## AuCaIn [Pnma]
Ziman's formula (on r2SCAN's electron-phonon coupling, with PBEsol's spin-orbit correction) results
rise of the phonon-limited resistivity with temperature at 300 K in r2SCAN, with any correction for spin-orbit coupling: 0.345 % per K

## (010) CuGaSTe surface [Cc]
r2SCAN+rVV10 results
surface energy: 0.53 J/m²

## theta-aluminium oxide
r2SCAN+rVV10 results
bulk modulus: 207 GPa
observed: Al2O3 (phase not stated): bulk modulus 255.07 GPa (298 K, adiabatic)

## (010) Ba<sub>2</sub>NbO<sub>6</sub>Tl surface [C2/m]
r²SCAN results
surface energy: 1.07 J/m²

## CuLa<sub>3</sub>Se<sub>7</sub>Sn [P6<sub>3</sub>]
r2SCAN+rVV10 results
energy of formation: -1.65 eV per atom

## BeCu<sub>3</sub>Mg<sub>2</sub> [P6<sub>3</sub>/mmc]
r2SCAN with the coupling to phonons results
Sommerfeld coefficient γ in r2SCAN, with any correction for spin-orbit coupling: 6.82 mJ/(mol K²)

## BiSc<sub>2</sub>Se [P6<sub>3</sub>/mmc]
r²SCAN results
bulk modulus: 73 GPa

## Pd<sub>6</sub>Y<sub>3</sub>Zn<sub>2</sub> [Im-3m]
r2SCAN, for the best-conducting or the mean polarisation results
remark: above a zero of ε1 at 0.54 eV that is too damped to count
energy of the lowest plasmon for the best-conducting or the mean polarisation: 11.09 eV